Calculations on CsCl-type YbCd with DFT (r2SCAN) yield a mean linear expansion coefficient α at 1000 K of 17.7 ×10⁻⁶ K⁻¹.

Calculations on chalcopyrite silver aluminum telluride with r2SCAN+rVV10 yield a mean linear expansion coefficient α at 1000 K of 7.3 ×10⁻⁶ K⁻¹ and a mean linear expansion coefficient α at 1300 K of 7.3 ×10⁻⁶ K⁻¹.

Calculations on zinc-blende beryllium sulfide (F-43m) with DFT (r2SCAN) yield a mean linear expansion coefficient α at 100 K of 1.0 ×10⁻⁶ K⁻¹, a mean linear expansion coefficient α at 200 K of 4.2 ×10⁻⁶ K⁻¹, a mean linear expansion coefficient α at 300 K of 6.6 ×10⁻⁶ K⁻¹, a mean linear expansion coefficient α at 400 K of 7.9 ×10⁻⁶ K⁻¹, a mean linear expansion coefficient α at 500 K of 8.6 ×10⁻⁶ K⁻¹ and a mean linear expansion coefficient α at 700 K of 9.3 ×10⁻⁶ K⁻¹.

With DFT (r2SCAN), we obtain for Zr2Cu (I4/mmm) a mean linear expansion coefficient α at 1000 K of 9.3 ×10⁻⁶ K⁻¹ and a mean linear expansion coefficient α at 1300 K of 9.4 ×10⁻⁶ K⁻¹.

Calculations on delafossite platinum cobaltate with r2SCAN+U yield a mean linear expansion coefficient α at 1000 K of 7.4 ×10⁻⁶ K⁻¹ and a mean linear expansion coefficient α at 1300 K of 7.5 ×10⁻⁶ K⁻¹.

Calculations on SrIr2P2 (P3221) with DFT (r2SCAN) yield a mean linear expansion coefficient α at 1000 K of 7.7 ×10⁻⁶ K⁻¹ and a mean linear expansion coefficient α at 1300 K of 7.8 ×10⁻⁶ K⁻¹.

With DFT (r2SCAN), we obtain for anti-CdI2-type tantalum hemicarbide a mean linear expansion coefficient α at 1000 K of 5.3 ×10⁻⁶ K⁻¹ and a mean linear expansion coefficient α at 1300 K of 5.4 ×10⁻⁶ K⁻¹.

Calculations on Bi4In2S9 (P-3c1) with r2SCAN+rVV10 yield a mean linear expansion coefficient α at 1000 K of 10.6 ×10⁻⁶ K⁻¹ and a mean linear expansion coefficient α at 1300 K of 10.7 ×10⁻⁶ K⁻¹.

Calculations on Al6C3N2 (R-3m) with DFT (r2SCAN) yield a mean linear expansion coefficient α at 200 K of 3.0 ×10⁻⁶ K⁻¹, a mean linear expansion coefficient α at 300 K of 4.7 ×10⁻⁶ K⁻¹, a mean linear expansion coefficient α at 400 K of 5.6 ×10⁻⁶ K⁻¹, a mean linear expansion coefficient α at 500 K of 6.2 ×10⁻⁶ K⁻¹, a mean linear expansion coefficient α at 700 K of 6.8 ×10⁻⁶ K⁻¹ and a mean linear expansion coefficient α at 1000 K of 7.1 ×10⁻⁶ K⁻¹.

Calculations on 2H-zinc sulfide with DFT (r2SCAN) yield a mean linear expansion coefficient α at 100 K of 2.4 ×10⁻⁶ K⁻¹, a mean linear expansion coefficient α at 200 K of 5.9 ×10⁻⁶ K⁻¹, a mean linear expansion coefficient α at 300 K of 7.2 ×10⁻⁶ K⁻¹, a mean linear expansion coefficient α at 400 K of 7.7 ×10⁻⁶ K⁻¹, a mean linear expansion coefficient α at 500 K of 8.0 ×10⁻⁶ K⁻¹ and a mean linear expansion coefficient α at 700 K of 8.2 ×10⁻⁶ K⁻¹. Experimentally, it has a linear thermal expansion coefficient of 6.2 10⁻⁶/K (wurtzite 2H, 298 K, average coefficient).

With DFT (r2SCAN), we obtain for boron carbide (B4C) (Cm) a mean linear expansion coefficient α at 200 K of 0.9 ×10⁻⁶ K⁻¹, a mean linear expansion coefficient α at 300 K of 2.3 ×10⁻⁶ K⁻¹, a mean linear expansion coefficient α at 400 K of 3.5 ×10⁻⁶ K⁻¹, a mean linear expansion coefficient α at 500 K of 4.3 ×10⁻⁶ K⁻¹, a mean linear expansion coefficient α at 700 K of 5.3 ×10⁻⁶ K⁻¹ and a mean linear expansion coefficient α at 1000 K of 6.0 ×10⁻⁶ K⁻¹. When B4C (R-3m) is measured, the linear thermal expansion coefficient is 4.5 10⁻⁶/K (mean value).

Calculations on CaV2O5 (Pmmn) with r2SCAN+U yield a mean linear expansion coefficient α at 100 K of 4.8 ×10⁻⁶ K⁻¹, a mean linear expansion coefficient α at 200 K of 8.3 ×10⁻⁶ K⁻¹, a mean linear expansion coefficient α at 300 K of 9.9 ×10⁻⁶ K⁻¹, a mean linear expansion coefficient α at 400 K of 10.7 ×10⁻⁶ K⁻¹, a mean linear expansion coefficient α at 500 K of 11.1 ×10⁻⁶ K⁻¹ and a mean linear expansion coefficient α at 700 K of 11.6 ×10⁻⁶ K⁻¹.

Calculations on TaW (Fd-3m) with DFT (r2SCAN) yield a mean linear expansion coefficient α at 100 K of 3.9 ×10⁻⁶ K⁻¹, a mean linear expansion coefficient α at 200 K of 5.2 ×10⁻⁶ K⁻¹, a mean linear expansion coefficient α at 300 K of 5.5 ×10⁻⁶ K⁻¹, a mean linear expansion coefficient α at 400 K of 5.6 ×10⁻⁶ K⁻¹, a mean linear expansion coefficient α at 500 K of 5.7 ×10⁻⁶ K⁻¹ and a mean linear expansion coefficient α at 700 K of 5.8 ×10⁻⁶ K⁻¹.

Calculations on B2 NiGa (Pm-3m) with DFT (r2SCAN) yield a mean linear expansion coefficient α at 1000 K of 18.4 ×10⁻⁶ K⁻¹.

Calculations on GaAl3O6 (P-1) with DFT (r2SCAN) yield a mean linear expansion coefficient α at 1300 K of 7.3 ×10⁻⁶ K⁻¹.

Calculations on langasite-type Sr3Fe3NbSi2O14 with r2SCAN+U yield a mean linear expansion coefficient α at 1300 K of 7.9 ×10⁻⁶ K⁻¹.